Calculated properties

r2SCAN predicts that KNa11BiNb3O16 (space group C2) has a heat of formation of -2.19 eV atom⁻¹.

PBEsol predicts that Ba2Cu2Ga (space group Immm, No. 71) has a heat of formation of -0.14 eV atom⁻¹.